First-principles data

| Formula | Space group | Case | Functional | Result |
|---|---|---|---|---|
| MgLa2FeSe3S3 | R3 | - | rMS-RPBEl | density of states within about 0.4 eV of the Fermi level 0.479 states/eV per atom; spin polarisation near the Fermi level -66.13 %; largest spin moment on one atom 1.445 μB |
| MnFeB2 | Amm2 | neutral antisite iron on the manganese sublattice, 24-atom cell, μi = μi(pure element) | DFT-r2SCAN | formation energy 0.51 eV |